First-principles data

Q: What does r2SCAN+U give for rhombohedral Fe2MgO6Sn (space group R3) (T/K = 300)?
A: The lattice thermal conductivity (a) is 10 W/(m K), the lattice thermal conductivity (b) is 10 W/(m K) and the lattice thermal conductivity (c) is 10 W/(m K).

Q: What does r2SCAN + SOC give for conduction-band electrons in monoclinic C10H8AgN3O2 (space group P2/c) (remark: The undoped crystal's own electrons and holes change the coefficient by 10 μV/K or more up to 10¹⁹ per cm³ at 900 K, and the second set's often at heavier doping and lower temperature too. Those values hang on the gap, and on giving electrons and holes the same relaxation time. r2SCAN usually makes a gap too narrow. HSE06 gives these bands a gap of 2.16 eV)?
A: The Seebeck coefficient at 600 K (doping 1e+18 per cm³) is -738 μV/K, the Seebeck coefficient at 600 K (doping 1e+19 per cm³) is -542 μV/K, the Seebeck coefficient at 600 K (doping 1e+20 per cm³) is -344 μV/K and the Seebeck coefficient at 600 K (doping 1e+21 per cm³) is -151 μV/K.

Task: estimate the r2SCAN and PBEsol+U result for rhombohedral copper chromium disulfide (space group R3m).
Answer: static dielectric constant 17.2

Q: What does hybrid DFT (HSE06) give for cubic GeO8Sr6 (space group Fm-3m)?
A: The electronic permittivity is 3.22, the refractive index is 1.79, the birefringence is 0.000, the reflectance below the gap is 0.081 and the electronic polarisability is 25.5 Å³ per formula unit.

Task: estimate the DFT (r2SCAN) result for Mn3CrS6 (space group R-3).
Answer: rms displacement at 298 K (Mn, c) 0.100 Å, rms displacement at 298 K (Mn, perpendicular to c) 0.088 Å, rms displacement at 298 K (Cr, c) 0.083 Å, rms displacement at 298 K (Cr, perpendicular to c) 0.098 Å, rms displacement at 298 K (S, c) 0.105 Å and rms displacement at 298 K (S, perpendicular to c) 0.098 Å

Task: estimate the r2SCAN+U result for monoclinic C2Co3O10Se2 (space group C2/m) (T/K = 300).
Answer: median speed (heat carriers along the worst direction) 1.4 km/s and median lifetime (heat carriers along the worst direction) 6.5 ps

Task: estimate the r2SCAN + SOC result for IrBi2 (space group P21/c) (remark: The undoped crystal's own electrons and holes change the coefficient by 10 μV/K or more up to 10²⁰ per cm³ at 300 K, up to 10²⁰ at 600 K and up to 10²¹ at 900 K, and the second set's often at heavier doping and lower temperature too. Those values, of which some even have their sign reversed, hang on the overlap, and on giving electrons and holes the same relaxation time. HSE06 gives these bands a gap of 0.07 eV).
Answer: undoped conductivity over relaxation time (third, 300 K) 1.6 ×10¹⁸ per Ω m s, undoped conductivity over relaxation time (third, 600 K) 3.3 ×10¹⁸ per Ω m s and undoped conductivity over relaxation time (third, 900 K) 6.7 ×10¹⁸ per Ω m s

Task: estimate the r2SCAN+U result for triclinic Ba2F18Ni7 (space group P-1).
Answer: isochoric specific heat at 298 K 0.559 J/(g K)

Task: estimate the DFT (r2SCAN) result for Sr3Al2Si2 (space group Immm).
Answer: superconducting temperature at other mu star (0.10) 0.00 K and superconducting temperature at other mu star (0.16) 0.00 K

Q: What does DFT (r2SCAN) give for trigonal O2SeSr2TeZn2 (space group P3m1) (remark: signs depend on the cell's orientation)?
A: The ions' part of the Pockels coefficient (r33) is -1.50 pm/V, the ions' part of the Pockels coefficient (r51) is -0.65 pm/V, the ions' part of the Pockels coefficient (r13) is -0.38 pm/V and the ions' part of the Pockels coefficient (r22) is 0.14 pm/V.

Task: estimate the HSE06 + SOC result for conduction-band electrons in tetragonal C10H8CdN2O4S (space group P-421m) (remark: The electrons are so heavy that they may hop rather than move in bands, which the calculation assumes).
Answer: Seebeck coefficient at 600 K (doping 1e+18 per cm³) -750 μV/K, Seebeck coefficient at 600 K (doping 1e+19 per cm³) -552 μV/K, Seebeck coefficient at 600 K (doping 1e+20 per cm³) -353 μV/K and Seebeck coefficient at 600 K (doping 1e+21 per cm³) -146 μV/K

Q: What does r2SCAN + SOC give for holes in La2Ti2O5S2 (space group I4/mmm) (remark: The undoped crystal's own electrons and holes change the coefficient by 10 μV/K or more up to 10¹⁸ per cm³ at 900 K, and the second set's often at heavier doping and lower temperature too. Those values hang on the gap, and on giving electrons and holes the same relaxation time. r2SCAN usually makes a gap too narrow. HSE06 gives these bands a gap of 1.98 eV)?
A: The Seebeck coefficient at 600 K (doping 1e+18 per cm³) is 605 μV/K, the Seebeck coefficient at 600 K (doping 1e+19 per cm³) is 408 μV/K, the Seebeck coefficient at 600 K (doping 1e+20 per cm³) is 224 μV/K and the Seebeck coefficient at 600 K (doping 1e+21 per cm³) is 114 μV/K.

Q: What does r2SCAN + SOC give for electrons in Tm2CdGe2 (space group P4/mbm) (remark: The undoped crystal's own electrons and holes change the coefficient by 10 μV/K or more up to 10²¹ per cm³ at 300 K, up to 10²¹ at 600 K and up to 10²¹ at 900 K, and the second set's often at heavier doping and lower temperature too. Those values, of which some even have their sign reversed, hang on the overlap, and on giving electrons and holes the same relaxation time. r2SCAN can close a real gap. In the DFT code and without spin-orbit coupling, HSE06 gives these bands no gap)?
A: The Seebeck coefficient at 600 K (doping 1e+18 per cm³) is 3 μV/K, the Seebeck coefficient at 600 K (doping 1e+19 per cm³) is 3 μV/K, the Seebeck coefficient at 600 K (doping 1e+20 per cm³) is 3 μV/K and the Seebeck coefficient at 600 K (doping 1e+21 per cm³) is 5 μV/K.

Task: estimate the DFT (r2SCAN) result for monoclinic C4N5Rb (space group P21/c).
Answer: isochoric specific heat at 298 K 0.712 J/(g K)

Task: estimate the r2SCAN + SOC result for conduction-band electrons in tetragonal BaCuFTe (space group P4/nmm).
Answer: Seebeck coefficient at 600 K (doping 1e+18 per cm³) -478 μV/K, Seebeck coefficient at 600 K (doping 1e+19 per cm³) -283 μV/K and Seebeck coefficient at 600 K (doping 1e+20 per cm³) -112 μV/K

Q: What does DFT (r2SCAN) give for orthorhombic Si4Y3 (space group Cmcm) (remark: has imaginary modes)?
A: The most imaginary phonon frequency is -76 cm-1 and the highest phonon frequency is 363 cm-1.

Task: estimate the DFT (r2SCAN) result for orthorhombic CaO6SrTi2 (space group Pmc21).
Answer: strongest infrared line 63 cm-1, strongest infrared line's intensity 4120 km/mol, total infrared intensity 18935 km/mol and highest polar longitudinal frequency 806 cm-1

Q: What does DFT (r2SCAN) give for monoclinic CdO3Zn2 (space group Cc) (T/K = 300)?
A: The median free path (heat carriers) is 57 nm, the median speed (heat carriers) is 2.4 km/s and the median lifetime (heat carriers) is 24 ps.

Q: What does DFT (r2SCAN) give for cubic As7Ga8P (space group F-43m)?
A: The electron Frohlich coupling is 0.064, the electron polaron binding is 2.4 meV, the electron polaron mass is 0.065 m_e, the hole Frohlich coupling is 0.155, the hole polaron binding is 5.8 meV and the hole polaron mass is 0.40 m_e.

Q: What does r2SCAN+U give for monoclinic CaO5V3 (space group P21/m)?
A: The magnetic moment is 0.00 μB per atom.

Task: estimate the DFT (r2SCAN) result for K3MnH5 (space group I4/mcm).
Answer: rms displacement along one axis at 0 K (K) 0.069 Å, rms displacement along one axis at 0 K (Mn) 0.058 Å and rms displacement along one axis at 0 K (H) 0.187 Å

Q: What does DFT (r2SCAN) give for monoclinic Al7GaN8 (space group Cm)?
A: The switching barrier upper bound is 378 meV/atom, the polar well depth upper bound is 218 meV/atom, the ideal switching field upper bound is 154 MV/cm and the non-polar reference's energy above the crystal is 218 meV/atom.

Q: What does r2SCAN+U give for tetragonal tungsten dioxide (space group P42/mnm)?
A: The rms displacement along one axis at 298 K (W) is 0.051 Å and the rms displacement along one axis at 298 K (O) is 0.070 Å.

Task: estimate the DFT (r2SCAN) result for paracelsian (barium aluminosilicate).
Answer: vibrational free energy (50 K) 91 meV/atom, vibrational free energy (100 K) 89 meV/atom, vibrational free energy (200 K) 81 meV/atom, vibrational free energy (298 K) 67 meV/atom, vibrational free energy (600 K) -6 meV/atom and vibrational free energy (1000 K) -156 meV/atom